DD-PBE0 on HSE06 geometries predicts that a C–N defect pair (CSi–NSi) in diamond cubic Si in #227 (charge 0, spin 1/2, about C3v symmetry, nucleus: Si with 4 Si at 2.35 to 2.40 Å, 3.74 Å from the atom with the most spin, mean of 6 alike) (remark: sensitive to the k-mesh; the isotropic part lacks core polarization) has an isotropic hyperfine constant a(²⁹Si) of -7.08 MHz and an anisotropic ²⁹Si hyperfine constant b (A∥ = a + 2b) of -1.63 MHz.
r²SCAN+rVV10 predicts that a free-standing (100) slab of tetragonal (P42/nmc) ZrO2 with 8 cation layers (indices for (a, b, c) = (3.6, 3.6, 5.2) Å, 1 H2O(ads) per 37 Å² on each side) (remark: not checked against measurements; it may have no barrier to the lower form; only metastable) has an average bond length in cation layer 1 from the surface (averaged over both surfaces) of 2.097 Å, an average bond length in cation layer 2 from the surface (averaged over both surfaces) of 2.168 Å, an average bond length in cation layer 3 from the surface (averaged over both surfaces) of 2.143 Å and an average bond length in cation layer 4 from the surface (averaged over both surfaces) of 2.152 Å.